Simulation summary

r2SCAN+D3(BJ) gives AlAs4Ga5Sb2 (space group P1) an electron band mass of 0.05 m₀.

EAM (force field) gives Co9Cu (space group Amm2) a V/N of 11.2 Å³ per atom.

GGA-PBEsol predicts that a neutral Ru vacancy in TiRu2Al (space group P4/mmm) (32-atom cell) (remark: doubtful) has a DOS within ~0.4 eV of EF of 0.537 states/eV per atom.

PW91 predicts that a (0001) film of Li (about 10 Å thick, with Ag for the outermost Li) has a DOS within ~0.2 eV of EF of 0.363 states/eV per atom.

DFT-LDA gives a film with its surfaces parallel to the (100) planes of nickel germanide (about 8 Å thick, with Al for the outermost Ge) a WF of 4.40 eV.

GGA-PBE predicts that the tantalum diphosphide(100) surface (space group C2/m) (11.6 Å film) has a WF of 3.81 eV.

GGA-PBEsol predicts that AlBr4Cl2Cs2In (space group I4/mmm) has a frequency of the highest optical mode at Γ in the computed cell of 351.6 cm^-1.

GFN1-xTB (tight binding) predicts that a neutral Ge vacancy (site 2 of 6) in Ge3C (space group P3m1) (32-atom cell) has a DOS within ~0.4 eV of EF of 0.185 states/eV per atom.

GGA-PBEsol predicts that the Cd3MgSSe3(11-20) surface (space group R3m) (4.2 Å film) has a surface formation energy of 0.33 J m-2.

r²SCAN predicts that AlGaN10Sc6Y2 (space group P1) (remark: doubtful: it includes the strain energy of another functional's geometry) has an E_f of -1.79 eV/atom.

DFT-LDA gives PdPb2 (space group I4/mcm) a DOS within ~0.4 eV of EF of 0.477 states/eV per atom.

GGA-PBEsol predicts that the tin dioxide(0001) surface (space group P3_121) (6.3 Å film) has a surface formation energy of 0.84 J m-2.

HSE06@PBE gives the HZO(010) surface (space group Cmmm) (13.8 Å film) an E_vac − E_CBM of 3.16 eV.

GGA-PBE gives the point defect Pb_Pt (next to 3 Fe, 1 Mo and 4 Sn) in FeMoPt2Sn2 (space group R3m) (1 in 8) a ΔE_sub of 3.49 eV.

HSE03 predicts that the neutral point defect Zn_Te (site 5 of 6) in MgTe3Zn2 (space group P3m1) (36-atom cell) (remark: doubtful: the moment doesn't fit the electron count, so bands are partly filled on this k-mesh) has a calculated largest gap near EF of 0.767 eV, a calculated energy separation between the highest filled and lowest empty states of 0.000 eV, a total spin moment ms of the cell of 1 μ_B and a largest single-site spin moment (m_max) of 0.108 μ_B.

DFT-LDA predicts that the potassium triselenide(110) surface (space group Cmc2_1) (17.9 Å film) has an E_vac − E_CBM of 3.67 eV.

PET-OMat-S (machine-learned potential) gives FeNiPt (space group P3m1) an E_f of -0.07 eV/atom.

rev-vdW-DF2 predicts that the point defect Bi_Te (site 1 of 5) in Mo3Se3Te5W (space group P3m1) (1 in 15) has an a-axis length of 3.433 Å, a lattice parameter c of 27.58 Å, an average distance from the dopant site to its 3 nearest neighbors of 2.901 Å and a relative change in mean atomic volume of 0.005 %.

MACE-MPA-0 (machine-learned potential) gives the tungsten mononitride(10-10) surface (space group P6_3mc) (5.0 Å film) a surface formation energy of 1.64 J m-2.

MACE-MPA-0+D3(BJ) (machine-learned potential) gives HgTe5Zn4 (space group R3m) a GH of 17.91 GPa, a Hill-averaged Young's modulus of 47.95 GPa, a C11 of 78.86 GPa, a C12 of 37.52 GPa, a C13 of 31.55 GPa and a C33 of 87.57 GPa.

PET-OMat-S (machine-learned potential) predicts that GeSi (space group R-3m) has a V/N of 22.0 Å³ per atom.

GGA-PBE gives the point defect N_O (3-fold site) in Al3InO6 (space group R3) (4.17% N) a calculated largest gap near EF of 2.012 eV and a calculated energy separation between the highest filled and lowest empty states of 1.020 eV.

HSE06@PBE predicts that the (111) surface of antifluorite Li2S (space group Fm-3m) (9.9 Å film) has a calculated VBM–CBM gap of 4.39 eV.

GGA-PBE gives the point defect P_O (site 1 of 4) in AlO8ScTa2 (space group Imm2) (1 in 24) an a-axis length of 6.786 Å, a b lattice parameter of 6.654 Å, a lattice parameter c of 6.234 Å, an average distance from the dopant site to its 3 nearest neighbors of 2.409 Å and a relative change in mean atomic volume of 3.034 %.